Simulation summary

compound, system, functional, remark, initial-state energy relative to the isolated neutral dangling bond and gas-phase H₂ [eV], saddle-point energy relative to the neutral dangling bond and H₂ at infinite separation [eV], EFS relative to neutral DB + H₂(g) [eV], "reaction energy referenced to isolated reactants, with the products fully separated [eV]"
Si dangling bond (backed by three O) near the interface of SiO2 on Si(001) under 1.5% biaxial compression, "3.6 Å into the amorphous SiO2 from interface 2, total charge 0, reaction: Si• + H2 → Si-H + H", RPBE, one path at one site in one model; the same calculation in HSE06 missed its lab check, 0.12, 0.66, 0.66, 0.52